| compound | space group | case | theory | remark | result | observed |
|---|---|---|---|---|---|---|
| Zn2GeSiN4 | #82 | carriers: electrons | PBEsol, with HSE06's band energies | - | acoustic phonons' share of the electrons' resistance, to the nearest 5% 5 %; electrons' density-of-states mass on HSE06's bands 0.28 mₑ | - |
| ordered W0.5Mo0.5Se2 (10-12) | #187 | - | r²SCAN+rVV10 | may be polar | surface energy 1.24 J/m² | - |
| LiSrPbReO6 | #146 | - | r2SCAN | - | calculated least direct gap 2.31 eV | - |
| SrLaTiTaO4N2 | #4 | - | HSE06 | without LO-TO splitting | top optical phonon 925 cm⁻¹ | - |
| Ir (211) | - | - | r2SCAN | - | work function 5.29 eV | Ir (fcc (A1), Fm-3m): work function 5.4 eV |
| SrV10O15 (strontium vanadium oxide) | #64 | - | r²SCAN+U, with HSE06's ε∞ | - | static permittivity 24.0 | - |
| FeNi2BeB2 | Fmm2 | (131) surface | r2SCAN | - | surface energy 2.22 J/m² | - |
| MnFeNi2B4 (manganese iron nickel boride) | #25 | - | r2SCAN | - | energy of formation -0.28 eV per atom | - |